DFT results

Q: What does PET-OMat-S (machine-learned potential) give for InNi2O6Sb in R3 (remark: not the ground state)?
A: The cell volume per atom is 11.5 Å³/atom.